Computed values

one adsorbed ruthenium atom at a step with a triangular microfacet (B type) on the (111) surface of gold | transition-state theory on PBEsol with r2SCAN+rVV10's prefactor (remark: the same calculation in r2SCAN+rVV10 missed its lab check on barriers; the adatom is metastable, as it's lower once it enters or rearranges the surface; only a scale, as the barrier is under 3 kT) | on-terrace surface-diffusion hopping rate per path at 250 °C: 1.8e+11 s⁻¹ | on-terrace surface-diffusion hopping rate per path at 400 °C: 3.1e+11 s⁻¹
single Mo adatom at an A step (with a square microfacet) of Os(0001) | transition-state theory on r2SCAN+rVV10 (remark: this method missed its lab check on barriers) | on-terrace surface-diffusion hopping rate per path at 25 °C: 11 s⁻¹ | on-terrace surface-diffusion hopping rate per path at 100 °C: 2200 s⁻¹ | on-terrace surface-diffusion hopping rate per path at 250 °C: 940000 s⁻¹ | on-terrace surface-diffusion hopping rate per path at 400 °C: 2.7e+07 s⁻¹